Simulation summary

Within Boltzmann equation in PET-MAD, on a structure that the potential relaxed and DFT didn't, ZnGaSbTe (R3m) (temperature: 300) is found to have a coherence (tunnelling) conductivity normalised to total κL at 300 K (BTE, MLIP force constants) of 0.60 %, a 4-phonon scattering normalised by total scattering for heat-transporting modes at 300 K (phonon Boltzmann equation, MLFF) of 13.2 %, a mean free path above which phonons carry half of the heat at 300 K (Boltzmann transport, machine-learned potential) of 199.2 nm, a lattice thermal conductivity along the a axis at 300 K from the Boltzmann transport equation with a machine learning interatomic potential of 18.35 W/m·K, a κph,b (300 K, MLIP + BTE) of 18.35 W/m·K and a phonon thermal conductivity along the c axis at 300 K from the BTE with an ML potential of 18.94 W/m·K. KCaLa(O2)F4 (Cm) was studied in GGA-PBEsol, where its magnetic moment per atom equals 0.0 Bohr magnetons per atom. Within HSE, UBiBaKO7 (P21/m, monoclinic) is found to have a volume of 16 Å³/atom. GaLaGeO5 (Pbam, orthorhombic) was studied in r²SCAN, where its enthalpy of formation equals -2.6 eV per atom. Within HSE, MnMgTeO6 (P312, trigonal) is found to have an enthalpy of formation of -1.6 eV per atom. Within Boltzmann equation in PET-MAD, on a structure that the potential relaxed and DFT didn't, Na4Tl4Al6Si6O24ClF (P23) (temperature: 300) is found to have a coherence (tunnelling) conductivity normalised to total κL at 300 K (BTE, MLIP force constants) of 66.05 %, a 4-phonon scattering normalised by total scattering for heat-transporting modes at 300 K (phonon Boltzmann equation, MLFF) of 11.0 %, a mean free path above which phonons carry half of the heat at 300 K (Boltzmann transport, machine-learned potential) of 1.1 nm, a lattice thermal conductivity along the a axis at 300 K from the Boltzmann transport equation with a machine learning interatomic potential of 0.98 W/m·K, a κph,b (300 K, MLIP + BTE) of 0.98 W/m·K and a phonon thermal conductivity along the c axis at 300 K from the BTE with an ML potential of 0.98 W/m·K. SnTi2O6(03-32) (P321, trigonal) was studied in r²SCAN, where its γ_surf equals 1.2 J/m2. MnAuSn (F-43m) was studied in r²SCAN, where its enthalpy of formation equals -0.3 eV per atom. Nb2SnO5F (Pmm2, orthorhombic) was studied in r2SCAN, from the Fermi surface, where its mean plasma frequency equals 2.69 eV. Within r2SCAN+rVV10, Cs2HgSbCl6 (Fm-3m) is found to have an ωp (E ∥ a) of 2.54 eV, a plasma frequency ωp along b of 2.54 eV, a plasma energy along the c direction of 2.54 eV and an ωp (maximum over directions) of 2.54 eV. Within r2SCAN+U, BiFeO3 (BFO) (Pna21, orthorhombic) is found to have a magnetic moment per atom of 0.0 Bohr magnetons per atom. Measurements on BiFeO3 (perovskite) find a saturation moment per atom of 0.01 μB (in a saturating field, 5 K, weak ferromagnetism of canted antiferromagnet, epitaxial film, SQUID magnetometry). Within r2SCAN+DMFT at 600 K with a fixed double counting, paramagnetic, with an assumed rate for phonons, SnPd5Mn2 (Pbam, orthorhombic) is found to have a DMFT resistivity at 600 K of 141 μΩ·cm and a DMFT thermopower in the paramagnetic state at 600 K of 25 μV K⁻¹. Al5Sb4P (R3m, rhombohedral) was studied in r2SCAN+rVV10, where its volume equals 27 Å³/atom. The (21-30) surface of YSi2 (P6/mmm) was studied in r²SCAN, where its workfunction equals 4.0 eV. As measured, YSi2 (phase not stated) has a work function of 3.26 eV. TcMo4SiB2 (I4/mcm, tetragonal) was studied in DFT-LDA, where its elastic shear modulus equals 136 GPa and its Young's modulus equals 357 GPa. ZnB12C2 (Imma, orthorhombic) was studied in r²SCAN, where its magnetic moment per atom equals 0.0 Bohr magnetons per atom. PdP (P63/mmc, hexagonal) was studied in r²SCAN, where its current spin polarization (I_maj − I_min)/(I_maj + I_min) equals 0.00 %, its minimum directional plasma frequency equals 5.62 eV, its ωp (maximum over directions) equals 7.59 eV, its ρ0λ equals 10.0 10⁻¹⁶ Ω m², its ρλ along the best axis equals 6.9 10⁻¹⁶ Ω m² and its resistivity times electron mean free path along the axis where the product is largest equals 13.0 10⁻¹⁶ Ω m². Within r²SCAN, CoFe2 (P-3m1, trigonal) is found to have a volume of 11 Å³/atom. Within r²SCAN, CdBiBa2O6 (Fm-3m, cubic) is found to have a volume of 15 Å³/atom. GaIn6 (P4/mmm, tetragonal) was studied in r²SCAN, where its ρ equals 6.95 g cm⁻³, its cohesive energy (E_coh) equals 2.44 eV per atom and its DOS at the Fermi level equals 0.44 per eV per atom. Within r²SCAN, CoFeB2 (Pmn21, orthorhombic) is found to have a ρ of 7.23 g cm⁻³, an energy above the lowest-energy combination of other phases of 34 meV/atom, a cohesive energy (E_coh) of 5.69 eV per atom and a DOS at the Fermi level of 0.45 per eV per atom. Within r2SCAN+rVV10, MgPo (magnesium polonide) (P63/mmc, hexagonal) is found to have a ρ of 6.81 g cm⁻³, an energy above the lowest-energy combination of other phases of 22 meV/atom and a cohesive energy (E_coh) of 2.84 eV per atom. When MgPo (NiAs type, P63/mmc) is measured, the density is 6.7 g/cm³ (calculated from lattice parameters). Within r2SCAN+rVV10, Sr2CsAs(0001) (R-3m, rhombohedral) is found to have a γ_surf of 0.2 J/m2. Within r²SCAN, MgBeGe2As4 (I-4) is found to have an elastic shear modulus of 39 GPa and a Young's modulus of 99 GPa.